the gas-phase dissociative ionization e⁻ + n-C6H14 → CH3CHCH2CH2CH2CH3 + H⁺ + 2 e⁻, parent molecule: hexane; PBE0-D3(BJ)//ωB97X-D3(BJ); thermochemical threshold energy at 0 K 17.62 eV
isolated system of one neutral bromine atom and one neutral ruthenium atom, head-on impact, CM-frame energies, lowest electronic state obtained; scalar-relativistic ωB97M-V (remark: not checked against measurements); distance of closest approach (at 1000 eV) 0.639 Å; distance of closest approach (at 3000 eV) 0.4607 Å
clean Ir(111), O atom (in O3Ru; bonded to Ru, and to Ir of the surface; one of 2 alike) of reacted RuO4 (split into O3Ru (on Ir) and O (on Ir)), 0.98 nm⁻² coverage; RPBE ΔSCF on r²SCAN+rVV10 geometries (remark: its lab check passed, but had no case like this; other products may be lower); core-level O 1s binding energy (from the Fermi level, calibrated to one measured line) 529.79 eV
gas-phase ion-pair dissociation e⁻ + ZrH3Cl → ZrH2Cl⁺ + H⁻ + e⁻; PBE0-D3(BJ)//ωB97X-D3(BJ) (remark: not checked against measurements); thermochemical threshold energy at 0 K 9.82 eV
monoclinic (P21/c) HfO2 with uncompensated vacancies on 3.12% of the O sites, clamped to the polar phase's (111) plane at 0% biaxial strain, in its own lowest orientation, Hf32O62 cell; r²SCAN+rVV10 (remark: the monoclinic phase is strongly distorted); volume per cation site 34.78 Å³; mean in-plane stress (positive if tensile) 3.2 GPa
Si (Fd-3m), ordered alloy with Sb on 1 of 16 Si sites, neutral Si15Sb cell of symmetry F-43m, in tension along [111], other stresses relaxed; RPBE (remark: not checked against measurements; earlier instabilities weren't tested); ideal tensile strength (first peak of the true stress) 13.9 GPa; engineering tensile strain at the peak stress 17.5 %; change in the ideal tensile strength from the pure host's -24.4 %
one Na adatom on free-standing 1L 1H-MoS2 with one substitutional Nb (Nb_Mo), at its adsorption site; r²SCAN+rVV10; Bader charge of Na 0.91 e; Hirshfeld moment of Na 0.00 μB; net spin moment 0 μB; shortest Na-S distance 2.75 Å; shortest Na-Nb distance 3.57 Å
Σ3 (111)[1-10] symmetric tilt grain boundary in bcc W, pulled along its normal at 0 K with the lateral lattice held, 30-site bicrystal 4.5 Å across at its narrowest with boundaries 14 Å apart, 450 eV cutoff, strain counted from the clean bicrystal's length; r2SCAN; distance between the W-W neighbours that the load stretches most (at the highest stress) 3.84 Å; radius of the largest void, to the nearest nucleus (at the highest stress) 2.6 Å; largest lateral slip between neighbouring atoms (at the highest stress) 0.0 Å
suspended 8-cation-layer-thick TiO2 membrane cut parallel to the (100) plane of anatase (I41/amd), double-sided adsorption, 10 H2O per side per (2×1) cell of 72 Å²; r²SCAN+rVV10 (remark: not checked against measurements); change from the bulk in the spacing between cation layers 1 and 2 (counted from the surface, mean of both faces) -0.7 %; change from the bulk in the spacing between cation layers 2 and 3 (counted from the surface, mean of both faces) 1.2 %; change from the bulk in the spacing between cation layers 3 and 4 (counted from the surface, mean of both faces) -0.7 %; change from the bulk in the spacing between cation layers 4 and 5 (counted from the surface, mean of both faces) 0.7 %
gaseous Fe(PF3), name: (trifluorophosphine)iron; B2GP-PLYP-D3(BJ)//ωB97X-D3(BJ) (remark: not checked against measurements; a ground state's spin is unsure; spin-contaminated); vertical electron affinity 0.78 eV; adiabatic electron affinity 0.86 eV
gas-phase formation of TaBr4Cl and Al(CH3)2Br from TaBr5 and Al(CH3)2Cl via ligand exchange; collision-limit rate theory on CCSD(T)//ωB97X-D3(BJ) (remark: not checked against measurements; no saddle was found, and the real rate may be far lower); log10 of an upper bound on the rate constant in cm³ molecule⁻¹ s⁻¹ (100 °C, high-pressure limit) -9.8; log10 of an upper bound on the rate constant in cm³ molecule⁻¹ s⁻¹ (200 °C, high-pressure limit) -9.7; log10 of an upper bound on the rate constant in cm³ molecule⁻¹ s⁻¹ (300 °C, high-pressure limit) -9.7; log10 of an upper bound on the rate constant in cm³ molecule⁻¹ s⁻¹ (400 °C, high-pressure limit) -9.6
amorphous phase of In-Ga-Zn-O with 5:1:3 cation stoichiometry, In atom (bonded to 5 O at 2.04 to 2.40 Å), quenched sample no. 4, free of defects; r²SCAN with semicore states (remark: such values missed their lab check, which had only other elements; a learned potential made the glass); quadrupole coupling C_Q of ¹¹⁵In -314 MHz
ZnInGaO4 (indium gallium zinc oxide) (R3m, no. 160), titanium-for-gallium substitution, ordered approximant, +1 charged defect, excl. free-carrier scattering, directional avg.; PBEsol (partly with r²SCAN force constants) + T-matrix and Boltzmann transport (remark: the same calculation in r2SCAN missed its lab check on dopants that give free carriers; the defect's scattering is probably a little low; the real, disordered material conducts heat much less well); lattice thermal conductivity at 300 K (1e17 defects/cm³) 23.2 W/(m K); lattice thermal conductivity at 300 K (1e18 defects/cm³) 23.2 W/(m K); lattice thermal conductivity at 300 K (1e19 defects/cm³) 23.2 W/(m K); lattice thermal conductivity at 300 K (1e20 defects/cm³) 22.5 W/(m K); lattice thermal conductivity at 300 K (1e21 defects/cm³) 18.7 W/(m K)
inward diffusion of C at the Al-terminated Al3Ta(110) surface, 1.4 C atoms/nm², from its most stable site on the surface to that up to 2.15 Å deep; rev-vdW-DF2 (remark: not checked against measurements); rate prefactor (300 °C) 8.1e+12 s⁻¹
bare Mo(110), ordered monolayer of the carboxylic acid C5H10O2 (R-COOH → RCOO* + ½ H2, R = butyl), 4.77 molecules per nm², 1 per cell; rev-vdW-DF2 (remark: this kind of calculation missed its lab check; a carboxylate has bent over, and binds through its carbon too); monolayer thickness (from the uncoated surface's top atom to the molecules', not counting H) 6.0 Å
SiH3 adsorbed on Si-terminated tetragonal MoSi2(112) precovered with 7.3 O per nm², 1.24 nm² cell; RPBE//rev-vdW-DF2 (remark: the same calculation in rev-vdW-DF2 missed its lab check on clean surfaces; the surface itself rearranges; the layer rearranges into a lower form than its reference; the layer has a lower arrangement that the search missed; may include a further rebuilding of the surface); formation energy (against SiH4(g) and H2(g)) -0.69 eV; change in adsorption energy from the clean surface (positive if weaker) -0.17 eV